molybdenum phosphide (0001) (P-6m2) on top of vanadium aluminum carbide (0001) (P6_3/mmc)
functional: r2SCAN+rVV10
work of separation: 5.68 J/m²
shortest distance across: 2.41 Å
contact potential: -0.69 eV

strontium molybdate (101) (I4_1/a) on top of beryllium oxide (10-10) (P6_3mc)
functional: r2SCAN+rVV10
work of separation: 0.68 J/m²
shortest distance across: 1.66 Å
interface dipole: -1.42 eV